Simulation summary

Crystal & Case & Functional & Remark & Result \\
\hline
bond-switch-generated a-SiO2 of normal density & one CH4 molecule, at one cell's bottleneck, in a ring of 10 Si and 10 O atoms, centred 2.54 Å from the nearest atom of the undisturbed glass, closest contact H to O 2.16 Å, at the transition state & r2SCAN+rVV10 & the glass is a bond-switching model & q_Bader(molecule) 0.01 e; internuclear distance of the longest bond in the molecule 1.089 Å; largest single-atom displacement of the glass network 0.26 Å; glass deformation energy E_def 0.23 eV \\
OSG (SiCOH) with two methyl groups per three Si atoms (modeled as Si27C18O45H54) & one Cl2 molecule, at one cell's lowest site, centred 2.41 Å from the nearest atom of the undisturbed glass, closest contact Cl to H 2.86 Å, at rest & r2SCAN+rVV10 & the glass is a bond-switching model; for the intact gas, which may also react with the glass & q_Bader(molecule) 0.00 e; molecular bond length d 1.981 Å; largest single-atom displacement of the glass network 1.72 Å; glass deformation energy E_def 0.10 eV \\
organosilicate glass (SiCOH) with one methyl group to each Si (modelled as Si22C22O33H66) & one N2 molecule, at one cell's lowest site, centred 2.64 Å from the nearest atom of the undisturbed glass, closest contact N to H 2.56 Å, at rest & r2SCAN+rVV10 & the glass is a bond-switching model & q_Bader(molecule) -0.02 e; molecular bond length d 1.112 Å; largest single-atom displacement of the glass network 0.34 Å; glass deformation energy E_def 0.02 eV \\
amorphous Si4O5N2 & one CH4 molecule, at one cell's lowest site, centred 2.53 Å from the nearest atom of the undisturbed glass, closest contact H to O 2.20 Å, at rest & r2SCAN+rVV10 & a learned potential made the glass & q_Bader(molecule) 0.00 e; internuclear distance of the longest bond in the molecule 1.094 Å; largest single-atom displacement of the glass network 0.22 Å; glass deformation energy E_def 0.10 eV \\